First-principles data

Q: What does PBEsol ΔSCF on r²SCAN+rVV10 geometries give for a surface O atom (bonded to 2 La, and to Zr of the adsorbate; 0.3 Å below the adsorbate-free surface's top heavy atom) beside the adsorbed product of the step O-H* + Zr(NMe2)4 → O-Zr(NMe2)3* + HNMe2 on (0001)-oriented hexagonal La₂O₃ with a hydroxylated surface carrying 10.0 OH sites per nm² (surface concentration Γ = 0.83 nm⁻²) (remark: its lab check passed, but had no case like this; one of several forms of this termination; the surface is metastable, as it has a lower form; the substrate's O line converged slowly; the product may have lower forms; a little less sure, as it converged slowly)?
A: The EB(O 1s) − EB(substrate O 1s) is 0.18 eV.

Task: estimate the LAK on r²SCAN geometries result for an O atom (bonded to 2 Ga and 2 Zn; 2.67 Å from the defect) at interstitial H (charge -1; as H on metal; nearest metals Ga at 1.6 Å, Zn at 2.1 Å, Ga at 2.9 Å, Zn at 3.0 Å and Zn at 3.3 Å) in amorphous Ga-Zn-O with Ga:Zn = 1:1 (remark: such values missed their lab check; a learned potential made the glass; usually not the lowest form at this charge; the sign means little, as η is near 1).
Answer: ¹⁷O quadrupole coupling constant (C_Q) -2.98 MHz

Q: What does DD-PBE0 on HSE06 geometries give for Pt_Ga in β-Ga₂O₃ (charge 0, spin 1/2, on the Ga site with 6 O at a mean 2.00 Å, about C1 symmetry, nucleus: Ga with 6 O at 1.94 to 2.06 Å, 3.1 Å from the atom with the most spin) (remark: the sign means little, as η is near 1)?
A: The e²qQ/h for ⁶⁹Ga is 6.81 MHz.

Q: What does LAK on r²SCAN geometries give for an O atom (bonded to 1 In and 2 Ga at 1.86 to 2.11 Å) (the higher in coupling of 2 such) in amorphous In-Ga-O with In:Ga = 1:5 (pristine, quenched model 4) (remark: such values missed their lab check; a learned potential made the glass)?
A: The ¹⁷O quadrupole coupling constant (C_Q) is 4.46 MHz.

Q: What does RPBE//rev-vdW-DF2 give for Ir(CH₂CHCH₂)₃ adsorbed on the Ir(100) surface (remark: the same calculation in rev-vdW-DF2 missed its lab check)?
A: The binding energy to the surface (negative if bound) is -0.21 eV and the formation energy E_f with respect to solid iridium and gaseous CH₄ and H₂ is 11.55 eV.

Q: What does PBEsol give for monoclinic (P21/c) HfO2 with Sc on 3.12% of the cation sites and H on 1.56% of the anion sites (stress-free, one quasi-random Hf31ScO63H cell) (remark: not checked against measurements)?
A: The total energy difference with respect to the polar Pca2_1 polymorph is -62.5 meV per formula unit.

Task: estimate the ωB97X-D3(BJ) result for the gas-phase ligand exchange RhH(CO)4 + In(CH3)3 → Rh(CH3)(CO)4 + InH(CH3)2.
Answer: entropy change of the reaction at 298 K and 1 bar -16.3 J/(mol K) and ΔZPE_rxn 0.3 kJ mol⁻¹

Q: What does r²SCAN ΔSCF on r²SCAN+rVV10 geometries give for a C atom (in C2H5; bonded to 3 H and C) of reacted ZnEt2 (split into C2H5Zn (on Ge) and C2H5 (on Si)) on bare Si₀.₅Ge₀.₅(100) slab with surface dimers buckled in a p(2 × 2) pattern (surface concentration Γ = 0.82 nm⁻²) (remark: not checked against measurements; one random arrangement of the alloy; other products may be lower)?
A: The C 1s XPS binding-energy shift relative to C bonded to 3 H and C in gaseous diethylzinc (DEZ) is -0.97 eV, the initial-state part of the C 1s shift (relative to C bonded to 3 H and C in gaseous ZnEt2) is 0.83 eV and the final-state contribution to the C 1s core-level binding-energy shift relative to C bonded to 3 H and C in gas-phase ZnEt2 is -1.80 eV.

Q: What does RPBE//rev-vdW-DF2 give for cleavage of TiI₄* into TiI₃* + I* on an Al₃Ti(110) slab terminated by Al and pre-covered by 5.7 C₂H₅ per nm² (surface cell area 1.4 nm²) (remark: the saddle has no imaginary mode on a rigid slab; the program warned about an electronic state; the layer rearranges into a higher form than its reference, and a lower one may exist)?
A: The transition-state energy referenced to the vapour-phase reactant is 2.26 eV.

Task: estimate the LAK on r²SCAN geometries result for a Zn atom (neighbours O at 1.94, 1.96 and 1.97 Å; H at 1.64 Å; nearest metal Zn at 2.89 Å; 1.64 Å from the defect) at an O vacancy holding one H (charge -1; as H on metal; the missing O was bonded to 2 In and 2 Zn; nearest metals In at 1.6 Å, In at 2.0 Å, Zn at 2.1 Å, Zn at 3.2 Å and Zn at 3.5 Å) in amorphous In-Ga-Zn oxide (In:Ga:Zn = 5:1:3) (remark: such values missed their lab check; a learned potential made the glass; metals trap two of the electrons, and in HSE06 such forms are almost never as stable as charge +1).
Answer: electric quadrupole interaction constant C_Q(⁶⁷Zn) 10.6 MHz and electric field gradient asymmetry parameter 0.22

Q: What does HSE06 give for N_O in HfO₄Zr in Pc (O site, 2 Hf + 2 Zr neighbours at a mean 2.19 Å, net moment 0 μB at charge +7 and 1 μB at charge +6, metastable form at charge +6) (remark: it has rearranged away from the named sites; one charge is never the lowest (negative U); an unsure charge correction; a lower structure may be missing; such energies were too low in their lab check)?
A: The vertical photoionization energy for electron emission from charge state +6 is 3.02 eV.

Task: estimate the ωB97X-D3(BJ) result for the transition state of the gas-phase reaction Hf(CH3CH(CH3)O)4 + SiH3NHSiH3 → Hf(CH3CH(CH3)O)3(N(SiH3)2) + CH3CH(CH3)OH (singlet path; second reactant: a molecular model of an imide bridge; surface modeled: silicon nitride).
Answer: r_H–O (forming bond) 1.15 Å and Mayer's bond order for the nascent hydrogen-oxygen bond 0.55

Q: What does RPBE//rev-vdW-DF2 give for the surface reaction CpAl(CH₃CH(CH₂)CH₃)2(ads) → Al(CH₃CH(CH₂)CH₃)2(ads) + Cp(ads) on Al/Ru-terminated RuAl(110)?
A: The transition-state energy referenced to the vapour-phase reactant is -0.55 eV.

Q: What does r²SCAN+rVV10 give for the reaction Zn(CH3)2(g) → ZnCH3* + CH3* (dissociative adsorption; ZnCH3 goes to the Sb atom and CH3 to the Ga atom) at two bonded surface atoms (bare Ga and bare Sb) on clean GaSb(110) surface (1.58 nm² surface cell)?
A: The ΔZPE‡ (transition state minus adsorbed state) is 0.01 eV, the ZPE(TS) − ZPE(separated reactants) is 0.03 eV, the ZPE(adsorbed state before reaction) − ZPE(separated reactants) is 0.01 eV and the difference in zero-point energy between the product and the separated reactants (product minus reactants) is 0.05 eV.

Task: estimate the PBE0-D3(BJ)//ωB97X-D3(BJ) result for the gas-phase dissociative electron attachment e⁻ + PH(NEtMe)2 → P(NEtMe)2 + H⁻ (remark: not checked against measurements).
Answer: minimum energy thermochemically required for the reaction at 0 K 2.51 eV

Task: estimate the rev-vdW-DF2//r²SCAN+rVV10 result for CoCp2 adsorbed on fluorinated rutile TiO2(110), with 5.2 terminal F and 5.2 bridging F per nm² (molecularly adsorbed at 0.87 per nm²) (remark: not checked against measurements; a self-trapped state could be lower; the gap nearly closes, so it's sensitive to the cell and method; depends on the slab's thickness; the surface is metastable, as it has a lower form).
Answer: ΔE_ads (negative means binding) -2.73 eV

Task: estimate the r²SCAN+rVV10 result for a regular silicon–oxygen bond near the interface of SiO₂ on Si₀.₅Ge₀.₅(001) strained to silicon (0.8 Å into the amorphous SiO2 from interface 1, total charge 0, reaction: Si-O + H2 → Si-H + H-O) (remark: one path at one site in one model; not checked against measurements).
Answer: EIS relative to neutral site + H₂(g) -0.12 eV, ETS relative to neutral site + H₂(g) 2.95 eV and FS energy referenced to the separated reactants, neutral site and gas-phase H₂ 2.25 eV

Q: What does LAK on r²SCAN geometries give for an H atom (of a hydroxyl; nearest O at 0.966 and 2.39 Å; its O has Ga at 1.90 Å (which has 5 O), In at 2.08 Å (5 O)) at interstitial H (charge +1; as a hydroxyl; nearest metals In at 2.5 Å, Ga at 2.5 Å, Ga at 2.7 Å, Ga at 3.1 Å and Ga at 3.1 Å) in amorphous In-Ga-O with In:Ga = 1:1 (remark: such values missed their lab check, which had only other elements; a learned potential made the glass; includes a lasting rearrangement of the glass)?
A: The ²H quadrupole coupling C_Q (eQV_zz/h) is 0.298 MHz and the electric field gradient asymmetry parameter is 0.06.

Q: What does detailed balance with unit sticking on RPBE//rev-vdW-DF2 give for H2O adsorbed on Hf/N-terminated HfN(100) (remark: the same calculation in rev-vdW-DF2 missed its lab check on binding energies)?
A: The log10 k_des(200 °C) in s⁻¹ is 11.8, the log10 k_des(300 °C) in s⁻¹ is 12.3 and the log10 k_des(400 °C) in s⁻¹ is 12.6.

Task: estimate the RPBE//rev-vdW-DF2 result for the reaction Si2H6* → 2 SiH3* on Ni-terminated δ-Ni2Si(100) (axes b < a < c) precovered with 13.4 Si per nm² (surface cell area 1.05 nm²) (remark: the surface itself rearranges).
Answer: Ea,rev (from separately adsorbed products) 2.70 eV

Q: What does HSE06 ΔSCF on r²SCAN+rVV10 geometries give for a C atom (in C8H21N2Si; bonded to 3 H and C; one of 4 alike) of reacted SiH2(NEt2)2 (split into C8H21N2Si (on Cu and O) and H (on Cu)) on bare Cu₂O(111) surface (surface concentration Γ = 0.81 nm⁻²) (remark: not checked against measurements; another termination may be more stable; the surface is metastable, as it has a lower form; includes a rearrangement of the slab; other products may be lower)?
A: The C 1s XPS binding-energy shift relative to C bonded to 3 H and C in gaseous bis(diethylamino)silane (BDEAS) is 0.42 eV.

Q: What does r²SCAN+rVV10//rev-vdW-DF2 give for the reaction Al(CH3CH(CH2)CH3)3* + NiCl2* → Al(CH3CH(CH2)CH3)3Cl* + NiCl* on Al-terminated Ni2Al3(10-11) (remark: this method puts whole depositions too far uphill)?
A: The reaction energy with each species adsorbed separately is 0.06 eV.

Task: estimate the PBEsol result for AlSb in F-43m (in tension along [111], other stresses relaxed) (remark: not checked against measurements).
Answer: engineering tensile strain at peak stress 17.5 %

Q: What does DD-r²SCAN give for the In_Hf–Nb_Hf center in monoclinic HfO₂ in P2₁/c (total magnetization (μB): 1 for q = +1, 0 for q = 0)?
A: The ΔQ (+1/0) is 3.35 amu^½ Å and the maximum atomic displacement between charge states +1 and 0 is 0.17 Å.

Task: estimate the HSE06 ΔSCF on r²SCAN geometries result for a Ga atom (with a share of the trapped electrons; neighbours O at 1.86, 1.87 and 1.89 Å; nearest metal Ga at 2.49 Å; 5.09 Å from the defect) at interstitial H (charge -1; as a hydroxyl; nearest metals Zn at 2.3 Å, Ga at 2.6 Å, In at 2.7 Å, In at 2.7 Å and In at 2.8 Å) in a-In–Ga–Zn–O with cation ratio In:Ga:Zn = 1:2:1 (remark: not checked against measurements; a learned potential made the glass; metals trap two of the electrons, and in HSE06 such forms are almost never as stable as charge +1; includes a lasting rearrangement of the glass; without the cell's charged background, about 0.2 eV higher per unit of positive charge).
Answer: XPS chemical shift ΔEb of the Ga 2p level relative to its mean in the defect-free film -0.64 eV

Q: What does ωB97X-D3(BJ) give for the protonolysis reaction Mo(CH₂CHCH₂)₄(g) + HCOOH(g) → Mo(CH₂CHCH₂)₃(HCOO)(g) + CH₃CHCH₂(g)?
A: The r_Mo–O (new bond in product 1) is 2.21 Å, the BO_Mayer(Mo–O) of the new bond in product 1 is 1.03, the Hirshfeld stockholder charge on the first product's molybdenum atom is 0.55 e, the newly formed H–C bond distance in product 2 is 1.10 Å and the BO_Mayer(H–C) of the new bond in product 2 is 0.96.

Task: estimate the r2SCAN result for polar orthorhombic (Pca21) ZrO₂ with Ba on 3.12% of the cation sites and W on 3.12% of the cation sites (zero stress, single Zr₃₀BaWO₆₄ SQS cell, homogeneous polarization switching with polar and spacer layers interchanged) (remark: the same calculation in r2SCAN+rVV10 missed its lab check; real films switch at far lower fields).
Answer: intrinsic Ec from the steepest slope of the path (forward) 6.0 MV/cm and intrinsic coercive field from the maximum slope of the switching path, backward 6.4 MV/cm

Q: What does DD-r²SCAN give for C_O in m-O₂Zr (3-fold Zr-coordinated O site, mean distance 2.09 Å, total magnetic moment 1 μB for q = +5 and 0 μB for q = +4, metastable configuration for q = +4) (remark: it has rearranged away from the named sites; one charge is never the lowest (negative U); such values missed their lab check)?
A: The E(q = +5, Req of q = +4) − E(q = +5, Req of q = +5) is 1.78 eV, the dimensionless Huang–Rhys coupling constant S for the defect relaxing in charge state +5 from its charge +4 geometry is 50, the effective harmonic phonon energy of the q = +5 potential energy curve in the +5/+4 configuration coordinate diagram is 32 meV, the E(q = +4, Req of q = +5) − E(q = +4, Req of q = +4) is 1.77 eV, the dimensionless Huang–Rhys coupling constant S for the defect relaxing in charge state +4 from its charge +5 geometry is 37 and the effective harmonic phonon energy of the q = +4 potential energy curve in the +5/+4 configuration coordinate diagram is 44 meV.

Task: estimate the r²SCAN+rVV10//rev-vdW-DF2 result for H₂* → 2 H* on NH-precovered Rh(111) (7.9 NH/nm²) (surface cell area 1.01 nm²) (remark: the same calculation in rev-vdW-DF2 missed its lab check on clean surfaces' barriers; the layer rearranges into a higher form than its reference, and a lower one may exist; the slab's lower magnetic state isn't used; it binds differently on the clean surface).
Answer: change in apparent activation energy relative to the clean surface, both measured from the gas phase 0.68 eV

Task: estimate the HSE06 ΔSCF on r²SCAN geometries result for a Ga atom (neighbours O at 1.85, 1.93, 2.02 and 2.14 Å; H at 1.60 Å; nearest metal Zn at 2.77 Å; 1.6 Å from the defect) at an O vacancy with one H 3.7 Å away (charge -1; as H on metal; the missing O was bonded to 1 Ga and 3 Zn; the metals nearest to the vacant site are Ga at 1.3 Å, Ga at 1.7 Å, Zn at 2.3 Å, Zn at 3.3 Å and Zn at 3.4 Å) in a-In–Ga–Zn–O with cation ratio In:Ga:Zn = 1:3:6 (remark: not checked against measurements; a learned potential made the glass; metals trap two of the electrons, and in HSE06 such forms are almost never as stable as charge +1; without the cell's charged background, about 0.2 eV higher per unit of positive charge).
Answer: XPS chemical shift ΔEb of the Ga 2p level relative to its mean in the defect-free film 0.08 eV

Q: What does RPBE give for a single platinum adatom at the B-type step edge, with its triangular microfacet, on palladium (111) (remark: the same calculation in r2SCAN+rVV10 missed its lab check on barriers; the adatom is metastable, as it's lower once it enters or rearranges the surface; the slab's magnetism may be an artefact)?
A: The upper-terrace diffusion barrier (hopping) is 0.146 eV, the ledge diffusion barrier, hopping at the foot of the step is 0.563 eV, the energy barrier for an adatom at the upper step edge to hop down to the lower terrace is 0.606 eV, the excess energy of the hop-down transition state over the terrace-hop transition state is 0.409 eV, the Ea for step descent by exchange (initial state at the upper step edge) is 0.197 eV and the ΔEES for the exchange mechanism, ETS(descent) − ETS(terrace) is 0.000 eV.

Q: What does r²SCAN molecular dynamics give for the recoil ejection of F from the surface of AlN(0001), with NH2 on three in four of the top Al atoms and NH3 on the rest, then modified (NH2 replaced by F: 1.0 per nm²) (outward normal impulse on the fluorine atom, bound to 1 surface aluminum atom and recessed 0.80 Å from the highest atom, 1.00 nm² simulation cell at 0 K) (remark: not checked against measurements; it probably comes clear as an ion, and the cost of making it neutral is counted)?
A: The recoil energy threshold is 8.74 eV and the recoil threshold in units of the frozen-atom removal energy is 1.18.